Simulation summary

## SiO2(101) (α-cristobalite, 4.9 single silanols/nm²), band of the O-H stretch of OH bonded to Si and Zr (one mode per cell) at the reacting site after the step Zr-O-H* + Hf(NMe2)4 → Zr-O-Hf(NMe2)3* + HNMe2 (earlier: ZrCl4 binds at O-H and loses Cl as HCl, then H2O replaces the grafted group's Cl with OH, releasing HCl (three times)), 1.6 nm² supercell
r²SCAN+rVV10 results
remark: not checked against measurements; the product may have lower forms
absolute IR intensity A per cell (E-field perpendicular to the surface): 11 km/mol